Calculations on the V(Ru)^0 defect in RuNiCu2Al4 in Amm2, No. 38 (32-atom cell) with HISS yield a density of states within about 0.4 eV of the Fermi energy of 0.213 states/eV per atom.
Calculations on a (010)-oriented surface of Sr6GeN2 in C2/m, No. 12 (10.5 Å film) with optB88-vdW yield a theoretical band gap of 0.00 eV.
Calculations on the Cd(Sb) defect in Hf2Sb in I4/mmm, No. 139 (1 in 16) with PBEsol yield a density of states within about 0.4 eV of the Fermi energy of 0.723 states/eV per atom.
With PBEsol, we obtain for a (11-20)-oriented surface of CrIr2Pd in R-3m, No. 166 (6.7 Å film) a density of states within about 0.2 eV of the Fermi energy of 1.164 states/eV per atom.
With r2SCAN+rVV10, we obtain for the Ge(N) defect in LiCa2NSe in P4/mmm, No. 123 (1 in 8) (remark: doubtful: it includes the strain energy of another functional's geometry) a substitution energy of 4.42 eV.
Calculations on Fe4CoSi in P4/mmm, No. 123 with MACE-MPA-0 (machine-learned potential) yield a G_VRH of 103.4 GPa, a modulus of elasticity (Hill average) of 266.4 GPa, an elastic constant C11 of 296.9 GPa, an elastic constant C12 of 163.7 GPa, an elastic constant C13 of 169.3 GPa and an elastic constant C33 of 289.6 GPa.
Calculations on a neutral Na interstitial in Na2LiIrCl6 in R3 (40-atom cell) with TM (remark: doubtful) yield a total spin moment ms of the cell of 0.002 μ_B and a max. atomic spin moment ms of 0.000 μ_B.
Calculations on the Si(Sn)^0 defect (next to 2 C) in Sn2Si5C6Ge in P1, No. 1 (28-atom cell, from the pure elements) with HSE06 (remark: doubtful: it includes the strain energy of another functional's geometry) yield a formation energy of -1.66 eV.
With r2SCAN-L, we obtain for P substituting for C (site 1 of 3) in TiHfCN in P4mm (1 in 12) a density of states within about 0.4 eV of the Fermi energy of 0.320 states/eV per atom.
With PBEsol, we obtain for the Pt(As) defect in Cu3AsS4 in Pmn21, No. 31 (1 in 4) a substitution energy of 0.43 eV.
With PBEsol, we obtain for a (110)-oriented surface of BNbO4 in F-43m, No. 216 (13.4 Å film) a theoretical min. direct gap of 1.827 eV.
Calculations on a freestanding sheet of Hf2TiSnS8 in C2/m, No. 12 (2 layers) with rVV10 yield a cleavage energy Ecl of 0.39 J m-2.
Calculations on Ca substituting for Sr in Sr6TaO8 in Fm-3m (1 in 12) with PBEsol yield a substitution energy of -0.18 eV.
With RS-DDH, we obtain for Mn2VPO7 in Cm, No. 8 a theoretical widest DOS gap near the Fermi level EF of 3.237 eV, a theoretical electronic gap between occupied and empty levels of 3.237 eV and a max. atomic spin moment ms of 4.579 μ_B.
Calculations on In substituting for Al in V6AlSn in Pm-3 (1 in 4) with PBEsol yield a density of states within about 0.4 eV of the Fermi energy of 1.378 states/eV per atom.
With PBEsol, we obtain for the O(i)^0 defect in chalcopyrite ZnGeN2 (32-atom cell) a largest displacement of a host atom of 0.562 Å.
With r2SCAN+rVV10, we obtain for the Ca(Zn) defect in kesterite-type Cu2ZnGeTe4 (1 in 4) (remark: doubtful: it includes the strain energy of another functional's geometry) a substitution energy of -1.22 eV.
With MS-B86bl, we obtain for the Ag(Rh) defect in TaNbMoRh in F-43m, No. 216 (1 in 8) a density of states within about 0.4 eV of the Fermi energy of 0.838 states/eV per atom.
Calculations on the (100) surface of La3NOS2 in C2/m (7.8 Å film) with HISS+SOC yield a CBM depth below vacuum of 2.41 eV.
With PBEsol, we obtain for TaFe in Pm-3m, No. 221 a density of states within about 0.4 eV of the Fermi energy of 0.818 states/eV per atom, an electron spin polarization in an energy window around EF of 56.86 % and a max. atomic spin moment ms of 1.093 μ_B.
Calculations on a (110)-oriented surface of PuRu in Pm-3m, No. 221 (7.0 Å film) with r2SCAN (remark: doubtful: it includes the strain energy of another functional's geometry) yield a surface energy γ of 1.24 J m-2.
Calculations on BaGaTaO5 in C2/c, No. 15 with r2SCAN yield a hole effective mass (harmonic mean over directions) of 2.792 m₀.
Calculations on Hf2VS4Se2 in C2/m, No. 12 with r2SCAN+D3(BJ) yield an atomic volume of 21.8 A^3/atom.
Calculations on PtPd3Te8 in C2/m with OFR2 (remark: doubtful: it includes the strain energy of another functional's geometry) yield a formation energy of -0.38 eV atom⁻¹.
With r2SCAN, we obtain for Ba2Pt6SiAs in R-3m, No. 166 an a-axis lattice constant of 6.709 Å, a c of 16.38 Å, a calculated density of 12.08 g/cm3, a mean NN distance of 2.604 Å and a shortest interatomic distance of 2.435 Å.
With SevenNet-l3i5 (machine-learned potential), we obtain for Ti6CoNi2Pd3 in Cmmm, No. 65 (remark: doubtful: it relaxed to a cell whose proportions differ from the given one's by over 8%) a highest phonon frequency at q = 0 for the cell used in the calculation of 236.0 cm⁻¹.
With PBEsol, we obtain for the Ir(Ta)^0 defect in TaMnIrRh in I-4m2, No. 119 (32-atom cell, from the pure elements) a formation energy of 0.82 eV.
Calculations on CaCu3O4 in Cmmm with PBEsol+DMFT yield a largest local d moment surviving at long times in the paramagnet of 0.475 μ_B and a largest unscreened (instantaneous) d-shell local moment of 0.912 μ_B.
With PBEsol+DMFT, we obtain for the Au(Ni) defect (site 1 of 2) in CaNi4O8 in R-3m, No. 166 (1 in 8) a largest local d moment surviving at long times in the paramagnet of 1.764 μ_B and a largest unscreened (instantaneous) d-shell local moment of 1.835 μ_B.
Calculations on the V(Si)^0 defect (site 3 of 11) in Ge4Si11C in Cm, No. 8 (32-atom cell) with r2SCAN yield a density of states within about 0.4 eV of the Fermi energy of 0.144 states/eV per atom.
Calculations on a (010)-oriented surface of FeGaGe in Fddd, No. 70 (6.4 Å film) with r2SCAN yield a mean NN distance of 2.450 Å, a film thickness measured between the outermost atomic centers of 5.378 Å and a shortest interatomic distance of 2.422 Å.
With HSE06, we obtain for Ga substituting for Al in Ag7Al in Fm-3m (1 in 4) a substitution energy of 0.12 eV.